Simulation summary

We ran DFT-PBEsol on a Be_{Ti} center in C54 titanium disilicide [Fddd] (remark: not checked against measurements) and found that its lowest principal value of the elastic dipole (positive if it expands the crystal) is -5.8 eV, its middle principal value of the elastic dipole (positive if it expands the crystal) is -0.9 eV and its highest principal value of the elastic dipole (positive if it expands the crystal) is -0.9 eV.
We ran hybrid DFT (HSE06) on a W_{Si} center in 4H-silicon carbide [P6₃mc] (ground-state configuration in each charge state) (remark: not checked against measurements) and found that its lowest principal value of the elastic dipole (positive if it expands the crystal) (charge 0) is 7.5 eV, its middle principal value of the elastic dipole (positive if it expands the crystal) (charge 0) is 13.2 eV and its highest principal value of the elastic dipole (positive if it expands the crystal) (charge 0) is 13.2 eV.
We ran DD-r²SCAN on an O_{C} center in diamond (carbon) (ground-state configuration in each charge state) (remark: the spin is unsure) and found that its lowest principal value of the elastic dipole (positive if it expands the crystal) (charge 0) is -3.0 eV, its middle principal value of the elastic dipole (positive if it expands the crystal) (charge 0) is 18.2 eV and its highest principal value of the elastic dipole (positive if it expands the crystal) (charge 0) is 22.1 eV.
We ran DFT (r2SCAN) on a Tiᵢ center in monoclinic zirconia [P2₁/c] (at the lowest point of the migration energy curve) (remark: not checked against measurements) and found that its lowest principal value of the elastic dipole (positive if it expands the crystal) (charge +2, Fermi level at the valence band top) is -2.3 eV, its middle principal value of the elastic dipole (positive if it expands the crystal) (charge +2, Fermi level at the valence band top) is 9.1 eV and its highest principal value of the elastic dipole (positive if it expands the crystal) (charge +2, Fermi level at the valence band top) is 20.3 eV.
We ran hybrid DFT (HSE06) on the V_{O}–V_{O} complex in ferroelectric orthorhombic hafnium oxide (ground-state configuration in each charge state) (remark: the pair may not be bound; not checked against measurements) and found that its lowest principal value of the elastic dipole (positive if it expands the crystal) (charge +4, Fermi level at the valence band top) is -5.7 eV, its middle principal value of the elastic dipole (positive if it expands the crystal) (charge +4, Fermi level at the valence band top) is -0.2 eV and its highest principal value of the elastic dipole (positive if it expands the crystal) (charge +4, Fermi level at the valence band top) is 7.1 eV.
We ran RPBE on the V_{Ir}–Ti_{Ir} complex in Ir (iridium) (at the lowest point of the migration energy curve) (remark: a rival form or path lies close; the same calculation in PBEsol missed its lab check) and found that its lowest principal value of the elastic dipole (positive if it expands the crystal) is -11.4 eV, its middle principal value of the elastic dipole (positive if it expands the crystal) is -9.4 eV and its highest principal value of the elastic dipole (positive if it expands the crystal) is -8.4 eV.
When the N_{O}–Li_{Ga} complex in beta-gallium oxide [C2/m] (ground-state configuration in each charge state) is calculated with DD-r²SCAN (remark: the supercell may bias an open shell's anisotropy; not checked against measurements), the lowest principal value of the elastic dipole (positive if it expands the crystal) (charge +1, Fermi level at the valence band top) is 3.4 eV, the middle principal value of the elastic dipole (positive if it expands the crystal) (charge +1, Fermi level at the valence band top) is 6.9 eV and the highest principal value of the elastic dipole (positive if it expands the crystal) (charge +1, Fermi level at the valence band top) is 9.6 eV.
When a Cuᵢ center in quartz (silica) [P3₂21] (ground-state configuration in each charge state) is calculated with DD-r²SCAN (remark: the supercell may bias an open shell's anisotropy; not checked against measurements), the lowest principal value of the elastic dipole (positive if it expands the crystal) (charge +2, Fermi level at the valence band top) is -2.3 eV, the middle principal value of the elastic dipole (positive if it expands the crystal) (charge +2, Fermi level at the valence band top) is -1.4 eV and the highest principal value of the elastic dipole (positive if it expands the crystal) (charge +2, Fermi level at the valence band top) is 3.6 eV.